Simulation summary

Q: What does r²SCAN give for Sr1 Zn5 (P6/mmm, #191) (remark: without LO-TO splitting)?
A: The highest phonon wavenumber at q = 0 (without LO–TO splitting) is 214 cm^-1.

Q: What does vdW-DF3-opt1 give for Pb1 Se3 Sr1 Te1 Zn2 (Pm, #6)?
A: The electron effective mass m* is 0.24 mₑ.

Q: What does r²SCAN give for barium aluminum tantalate (Fm-3m, #225)?
A: The lattice constant a is 7.975 Å, the density is 7.577 g/cm³, the average distance from each atom to its closest neighbor is 2.147 Å, the d_min(Al–first shell) is 1.974 Å and the distance from Al to its farthest first-shell neighbor is 1.974 Å.

Q: What does GGA-PBEsol give for Sc4PAsBi2 (P2/m) (+1.8% shear strain between [010] and [001]) (remark: without LO-TO splitting)?
A: The highest phonon wavenumber at q = 0 (without LO–TO splitting) is 301 cm^-1.